Within r2SCAN meta-GGA, GB diffusion of Si in the Σ5 (210)[001] symmetric tilt GB of fcc Rh (remark: this method missed its lab check) is found to have a migration barrier of the pair of substitutional Si and a vacancy on Rh sites (along [001]) of 1.16 eV, a migration barrier of the pair of substitutional Si and a vacancy on Rh sites (along [1-20]) of 1.72 eV, a migration barrier of the Si interstitial or interstitialcy (along [001]) of 1.42 eV and a migration barrier of the Si interstitial or interstitialcy (along [1-20]) of 2.17 eV.